DFT results

r²SCAN predicts that Y2Mg3Cu2 in C2/m, No. 12 has a principal component of the electric field gradient at the yttrium site of -3.27 ×10²¹ V/m², an Y-site field-gradient asymmetry parameter of 0.36, a principal component of the electric field gradient at the copper site of -3.31 ×10²¹ V/m², a Cu-site field-gradient asymmetry parameter of 0.09, an unsigned quadrupole coupling constant (QCC) of Cu of 17.6 MHz and a maximum copper nuclear quadrupole resonance (NQR) frequency of 8.82 MHz.
r2SCAN+rVV10 gives AlAsS4 in I-4 a principal component of the electric field gradient at the aluminum site of 1.14 ×10²¹ V/m², an Al-site field-gradient asymmetry parameter of 0.00, an unsigned quadrupole coupling constant (QCC) of Al of 4.03 MHz, a maximum aluminum nuclear quadrupole resonance (NQR) frequency of 1.21 MHz, a principal component of the electric field gradient at the arsenic site of -0.06 ×10²¹ V/m² and an As-site field-gradient asymmetry parameter of 0.00.
r²SCAN predicts that La4Rh2Ag in Cc, No. 9 has a principal component of the electric field gradient at the silver site of 9.69 ×10²¹ V/m² and an Ag-site field-gradient asymmetry parameter of 0.52.
r²SCAN gives CrPd3Cu in C2/c a principal component of the electric field gradient at the chromium site of 0.46 ×10²¹ V/m², a Cr-site field-gradient asymmetry parameter of 0.50, an unsigned quadrupole coupling constant (QCC) of Cr of 1.67 MHz, a maximum chromium nuclear quadrupole resonance (NQR) frequency of 0.868 MHz, a principal component of the electric field gradient at the copper site of -2.00 ×10²¹ V/m² and a Cu-site field-gradient asymmetry parameter of 0.45.
r²SCAN predicts that K3Be2PaO6 in P-3m1 has a principal component of the electric field gradient at the oxygen site of -1.88 ×10²¹ V/m², an O-site field-gradient asymmetry parameter of 0.53, an unsigned quadrupole coupling constant (QCC) of O of 1.17 MHz and a maximum oxygen nuclear quadrupole resonance (NQR) frequency of 0.333 MHz.
r2SCAN+U predicts that KUO3 in Pm-3m, No. 221 has a principal component of the electric field gradient at the potassium site of 0.00 ×10²¹ V/m², a principal component of the electric field gradient at the uranium site of 0.00 ×10²¹ V/m², a principal component of the electric field gradient at the oxygen site of 1.38 ×10²¹ V/m², an O-site field-gradient asymmetry parameter of 0.00, an unsigned quadrupole coupling constant (QCC) of O of 0.855 MHz and a maximum oxygen nuclear quadrupole resonance (NQR) frequency of 0.257 MHz.
r²SCAN gives YNb3(PO4)6 in R3, No. 146 a principal component of the electric field gradient at the yttrium site of 3.16 ×10²¹ V/m² and an Y-site field-gradient asymmetry parameter of 0.00.
r²SCAN gives Ni4Pd5Cu in P4/mmm, No. 123 a principal component of the electric field gradient at the copper site of -0.79 ×10²¹ V/m², a Cu-site field-gradient asymmetry parameter of 0.00, an unsigned quadrupole coupling constant (QCC) of Cu of 4.18 MHz and a maximum copper nuclear quadrupole resonance (NQR) frequency of 2.09 MHz.
r²SCAN predicts that pentacopper silicide in Cmmm, No. 65 has a principal component of the electric field gradient at the silicon site of -0.25 ×10²¹ V/m² and a Si-site field-gradient asymmetry parameter of 0.44.
r2SCAN+U+rVV10 predicts that Mg2CrI6 in C2/m, No. 12 has a principal component of the electric field gradient at the magnesium site of 0.26 ×10²¹ V/m², a Mg-site field-gradient asymmetry parameter of 0.42, an unsigned quadrupole coupling constant (QCC) of Mg of 1.26 MHz, a maximum magnesium nuclear quadrupole resonance (NQR) frequency of 0.365 MHz, a principal component of the electric field gradient at the chromium site of -5.98 ×10²¹ V/m² and a Cr-site field-gradient asymmetry parameter of 0.11.
r²SCAN gives SnTaV3O12 in R3c, No. 161 a principal component of the electric field gradient at the vanadium site of 1.15 ×10²¹ V/m², a V-site field-gradient asymmetry parameter of 0.66, an unsigned quadrupole coupling constant (QCC) of V of 1.44 MHz and a maximum vanadium nuclear quadrupole resonance (NQR) frequency of 0.294 MHz.
r2SCAN+U predicts that 1212-type TlSr2YCu2O7 has a principal component of the electric field gradient at the yttrium site of -2.86 ×10²¹ V/m², an Y-site field-gradient asymmetry parameter of 0.00, a principal component of the electric field gradient at the copper site of -7.79 ×10²¹ V/m², a Cu-site field-gradient asymmetry parameter of 0.00, an unsigned quadrupole coupling constant (QCC) of Cu of 41.4 MHz and a maximum copper nuclear quadrupole resonance (NQR) frequency of 20.7 MHz.